Calculated properties

Task: estimate the r2SCAN+rVV10 result for the 8-formula-unit PbTiO3 perovskite supercell with 2 Zr substituted for Ti (unstressed P4mm structure, one quasi-random configuration, a ≤ b ≤ c in pseudocubic notation) (remark: not checked against measurements; functionals give different forms of the perovskite cell; includes local shifts around the defects).
Answer: average Ti polar off-centering along a 0.000 Å, average polar shift of Ti in the b direction 0.000 Å and mean polar off-centring of titanium along the c axis 0.367 Å

Task: estimate the PBEsol result for a perovskite (BaTiO3)_8 cell with Ga occupying 1 and Ta occupying 1 of the Ti positions (stress-free monoclinic Cm phase, most stable ordering found, pseudocubic frame with a ≤ b ≤ c) (remark: not checked against measurements; includes local shifts around the defects).
Answer: average Ti polar off-centering along a 0.060 Å, average polar shift of Ti in the b direction 0.060 Å and mean polar off-centring of titanium along the c axis 0.117 Å

Task: estimate the LDA result for perovskite SrTiO3 with 6 Nd for Sr and 6 Al for Ti in 8 formula units (one quasi-random cell, stress-free, space group Amm2, pseudocubic axes a ≤ b ≤ c) (remark: not checked against measurements; omits the quantum motion that keeps real SrTiO3 non-polar; includes local shifts around the defects).
Answer: average Ti polar off-centering along a 0.000 Å, average polar shift of Ti in the b direction 0.016 Å, mean polar off-centring of titanium along the c axis 0.016 Å and ionic polarization calculated from formal charges 0.9 μC cm⁻²